First-principles data

At the WC level, Sr7Ba2 (space group P-3m1) (remark: doubtful: it includes the strain energy of another functional's geometry) shows a formation energy of 0.02 eV per atom.
At the rev-vdW-DF2 level, ZnAuCsSe2 (space group Cmme) shows a formation energy of -0.74 eV per atom.
According to r2SCAN meta-GGA, Ga3CoTi2 (space group P63/mmc) has a formation energy of -0.46 eV per atom.
According to SevenNet-0 (machine-learned potential), Ni8LaCa3 (space group R3m) has a formation energy of -0.24 eV per atom.
At the DFT (PBEsol) level, BiSn2InCu4 (space group Pmm2) shows a formation energy of 0.00 eV per atom.
According to MACE-MPA-0 (machine-learned potential), Co4FeCr (space group P-1) has a formation energy of 0.05 eV per atom.
At the r2SCAN meta-GGA level, Cu3AgGa2Al2Te8 (space group C2) shows a formation energy of -0.37 eV per atom.
At the N12 level, Cd3PbS4 (space group Cm) (remark: doubtful: it includes the strain energy of another functional's geometry) shows a formation energy of -0.45 eV per atom.
According to r2SCAN meta-GGA, Ti2CoCu3Al2 (space group Pm) has a formation energy of -0.17 eV per atom.
At the r²SCAN+rVV10 level, BiSrO2Br (space group P21/m) shows a formation energy of -2.21 eV per atom.
At the MACE-MPA-0 (machine-learned potential) level, MnCoGe (space group P-62m) shows a formation energy of -0.21 eV per atom.
According to DFT (PBEsol), Ni3RuCo4Si3Ge (space group Pm) has a formation energy of -0.45 eV per atom.
According to r2SCAN meta-GGA, PbZr2Ba3O9 (space group P-3m1) has a formation energy of -3.09 eV per atom.
At the vdW-DF2 level, ZnSrBa2 (space group P4mm) (remark: doubtful: it includes the strain energy of another functional's geometry) shows a formation energy of -0.18 eV per atom.
According to r²SCAN+rVV10, Heusler SnRu2Mn (remark: not the ground state) has a formation energy of -0.23 eV per atom.
At the optB88-vdW level, InIr4Sc5 (space group P4/mmm) (remark: doubtful: it includes the strain energy of another functional's geometry) shows a formation energy of -1.02 eV per atom.
According to DFT (PBEsol), AgW7 (space group Cmmm) has a formation energy of 0.15 eV per atom.
According to r2SCAN meta-GGA, CdCa2SbBr3 (space group P4/mmm) has a formation energy of -1.60 eV per atom.
According to rVV10, PtSn2S6 (space group C2/m) has a formation energy of -0.51 eV per atom.
At the mBEEF level, Mg2Ge2Sb3As (space group C2) (remark: doubtful: it includes the strain energy of another functional's geometry) shows a formation energy of -0.17 eV per atom.
According to r2SCAN meta-GGA, Mn23C6 (space group Fm-3m) (remark: doubtful) has a formation energy of 0.05 eV per atom.
At the HSE06 hybrid DFT level, PbMgSSe (space group P2/m) shows a formation energy of -0.96 eV per atom.
According to PET-OMat-S (machine-learned potential), Rh4YSm3 (space group Im-3m) has a formation energy of -0.73 eV per atom.
According to MS0, ordered Cu2Zn0.5Cd0.5PbTe4 (space group Amm2) (remark: doubtful: it includes the strain energy of another functional's geometry) has a formation energy of -0.18 eV per atom.
According to PET-MAD-S 1.6 (machine-learned potential), Mo4Ta2B3C (space group Amm2) has a formation energy of -0.33 eV per atom.
At the HSE06+D3(BJ) level, Pt3Hf2S7Se3 (space group Cm) (remark: doubtful: it includes the strain energy of another functional's geometry) shows a formation energy of -0.93 eV per atom.
According to MACE-MPA-0 (machine-learned potential), CuO2 (space group R-3m) (remark: doubtful: it includes the strain energy of another functional's geometry) has a formation energy of -0.21 eV per atom.
According to DFT (PBEsol), Ti2La2O7 (space group C2/m) has a formation energy of -3.34 eV per atom.
At the r2SCAN meta-GGA level, Au2NiMo (space group P4mm) shows a formation energy of 0.09 eV per atom.
At the MS1 level, Co2CuAl3 (space group P4/mmm) (remark: doubtful: it includes the strain energy of another functional's geometry) shows a formation energy of -0.54 eV per atom.
At the GAM level, MoW2ZrSe8 (space group Pmm2) (remark: doubtful: it includes the strain energy of another functional's geometry) shows a formation energy of -0.22 eV per atom.
At the HSE06 hybrid DFT level, Y4SiSe3 (space group I4/mmm) (remark: doubtful: it includes the strain energy of another functional's geometry) shows a formation energy of -1.82 eV per atom.